DFT results

Calculations on an antipolar o-Hf0.5Zr0.5O2 (211) film (Pbca, freestanding, 5 cation layers thick) (indexed with a = 10.0 Å, b = 5.2 Å, c = 5.1 Å, alternating Hf/Zr planes, +3% in-plane biaxial strain, unpassivated) with r2SCAN+rVV10 (remark: not checked against measurements; it may have no barrier to the lower form; only metastable) yield a surface stress along the 7.50 Å cell edge (tensile positive) of -0.75 N/m, a surface stress in the in-plane direction orthogonal to the 7.50 Å edge of the surface cell (positive values tensile) of -3.42 N/m and a surface shear stress magnitude along the 7.50 Å cell vector of 2.36 N/m.